DFT results

| Compound | Symmetry | Case | Theory | Remark | Result |
|---|---|---|---|---|---|
| trigonal YAgAl | P3m1, no. 156 | - | GGA-PBEsol | - | D(E) averaged from about 0.4 eV below to about 0.4 eV above E_F 0.629 states/eV per atom |
| monoclinic Rb2ZrCl2I4 | C2/m, no. 12 | zirconium-site niobium (Nb_Zr), 1/4 substitution | HSE | - | lattice parameter a 13.14 Å; length of lattice vector b 8.281 Å; unit cell dimension c 6.731 Å; doped-site bond distance d_avg, averaged over the 2 nearest neighbours 2.357 Å; relative change in mean atomic volume -0.497 % |
| monoclinic Ga3PAs2 | C2/m, no. 12 | - | HSE | - | average volume per atom 18 Å3/atom |
| monoclinic In2Ga5P7 | Cm, no. 8 | indium-site tin (Sn_In) (site 2 of 2), 1/4 substitution | WC | doubtful: it includes the strain energy of another functional's geometry | substitutional energy 1.2 eV |
| Li4RuH6 | R-3c | neutral H vacancy, 44-atom cell | DD-r²SCANH | - | computed largest E_g near the Fermi energy 2.732 eV; computed E_gap (HOMO-LUMO) 2.732 eV; total spin moment per cell 1 μ_B; maximum site-projected spin moment 0.186 μ_B |
| ZrAsS | Immm | (100) surface, 3.6 Å film | DFT-LDA | - | work function 4.2 eV |
| monoclinic barium indium oxide | C2/c, no. 15 | neutral indium vacancy (V_In), 36-atom simulation cell | r²SCAN | - | total spin moment per cell 3 μ_B; maximum site-projected spin moment 0.757 μ_B |
| monoclinic Zr2NiCu(001) | P2_1/m, no. 11 | 5.9 Å thick film | GGA-PBEsol | - | work function 3.2 eV |